Calculated properties

Compound; Case; Method; Remark; Result
planar-constrained hexagonal h-AlN with 8.33% of the cations replaced by Li and 8.33% by Ta; stress-free, one quasi-random Al40Li4Ta4N48 cell; r2SCAN+rVV10; -; "effective number of nearest neighbors of Al 4.4; d_mean(Al), bond length 1.938 Å; effective number of nearest neighbors of Li 4.7; d_mean(Li), bond length 2.077 Å; effective number of nearest neighbors of Ta 4.6; d_mean(Ta), bond length 1.985 Å"
rock-salt Al0.67Sc0.33N co-doped with 2.08 at.% Ca and 2.08 at.% Ti (cation basis); stress-free, one quasi-random Al30Sc16TiCaN48 cell; r2SCAN+rVV10; -; "effective number of nearest neighbors of Al 5.8; d_mean(Al), bond length 2.074 Å; effective number of nearest neighbors of Sc 5.9; d_mean(Sc), bond length 2.167 Å; effective number of nearest neighbors of Ca 5.9; d_mean(Ca), bond length 2.241 Å"
rock salt Al0.75Sc0.25N with compensating vacancies on 2.08% of the cation sites and compensating vacancies on 2.08% of the N sites; stress-free, one quasi-random Al35Sc12N47 cell; r2SCAN+rVV10; -; "effective number of nearest neighbors of Al 5.7; d_mean(Al), bond length 2.045 Å; effective number of nearest neighbors of Sc 5.7; d_mean(Sc), bond length 2.152 Å; effective number of nearest neighbors of N 5.6; d_mean(N), bond length 2.067 Å"
nonpolar orthorhombic Pbcn HfO2 co-doped with 12.5 cat.% Al and 6.25 cat.% Si and charge-compensated by vacancies on 3.12% of the oxygen sites; stress-free, one quasi-random Hf26Al4Si2O62 cell; r2SCAN+rVV10; -; "effective number of nearest neighbors of Al 5.2; d_mean(Al), bond length 1.905 Å; effective number of nearest neighbors of Hf 5.7; d_mean(Hf), bond length 2.075 Å; effective number of nearest neighbors of Si 4.4; d_mean(Si), bond length 1.690 Å"
planar-constrained hexagonal h-AlN with 16.7% of the cations replaced by Ca and 16.7% by Ge; stress-free, one quasi-random Al32Ca8Ge8N48 cell; r2SCAN+rVV10; -; "effective number of nearest neighbors of Al 4.3; d_mean(Al), bond length 1.957 Å; effective number of nearest neighbors of Ca 4.8; d_mean(Ca), bond length 2.241 Å; effective number of nearest neighbors of Ge 4.2; d_mean(Ge), bond length 1.931 Å"
planar-constrained hexagonal h-AlN with 8.33% of the cations replaced by Mg and 8.33% by Si; clamped to the wurtzite phase's (0001) plane at 0% biaxial strain, one quasi-random Al40Mg4Si4N48 cell; r2SCAN+rVV10; -; "effective number of nearest neighbors of Al 3.6; d_mean(Al), bond length 1.825 Å; effective number of nearest neighbors of Mg 3.9; d_mean(Mg), bond length 1.939 Å; effective number of nearest neighbors of Si 3.5; d_mean(Si), bond length 1.735 Å"
planar-constrained hexagonal h-AlN with 16.7% of the cations replaced by Mg and 16.7% by Si; clamped to the wurtzite phase's (0001) plane at 0% biaxial strain, one quasi-random Al32Mg8Si8N48 cell; r2SCAN+rVV10; -; "effective number of nearest neighbors of Al 3.5; d_mean(Al), bond length 1.826 Å; effective number of nearest neighbors of Mg 4.1; d_mean(Mg), bond length 1.966 Å; effective number of nearest neighbors of Si 3.4; d_mean(Si), bond length 1.718 Å"
tetragonal (P42/nmc) ZrO2 with Al on 12.5% of the cation sites and compensating vacancies on 3.12% of the O sites; clamped to the polar phase's (111) plane at -2% biaxial strain, in its own lowest orientation, one quasi-random Zr28Al4O62 cell; r2SCAN+rVV10; the tetragonal cell is distorted, and is tetragonal only on average; "effective number of nearest neighbors of Al 4.2; d_mean(Al), bond length 1.813 Å; effective number of nearest neighbors of Zr 6.6; d_mean(Zr), bond length 2.140 Å; effective number of nearest neighbors of O 3.1; d_mean(O), bond length 2.083 Å"
planar-constrained hexagonal h-AlN with 8.33% of the cations replaced by Mg and 8.33% by Ti; clamped to the wurtzite phase's (0001) plane at -2% biaxial strain, one quasi-random Al40Mg4Ti4N48 cell; r2SCAN+rVV10; -; "effective number of nearest neighbors of Al 3.3; d_mean(Al), bond length 1.787 Å; effective number of nearest neighbors of Mg 3.6; d_mean(Mg), bond length 1.913 Å; effective number of nearest neighbors of Ti 3.7; d_mean(Ti), bond length 1.858 Å"
rock salt AlN with As on 8.33% of the anion sites; stress-free, Al48N44As4 cell; r2SCAN+rVV10; -; "effective number of nearest neighbors of Al 5.0; d_mean(Al), bond length 2.009 Å; effective number of nearest neighbors of N 5.3; d_mean(N), bond length 2.006 Å; effective number of nearest neighbors of As 5.9; d_mean(As), bond length 2.425 Å"
rock salt AlN with Ca on 16.7% of the cation sites and Sn on 16.7% of the cation sites; stress-free, one quasi-random Al32Ca8Sn8N48 cell; r2SCAN+rVV10; -; "effective number of nearest neighbors of Al 5.1; d_mean(Al), bond length 2.042 Å; effective number of nearest neighbors of Sn 5.7; d_mean(Sn), bond length 2.175 Å; effective number of nearest neighbors of Ca 5.8; d_mean(Ca), bond length 2.305 Å"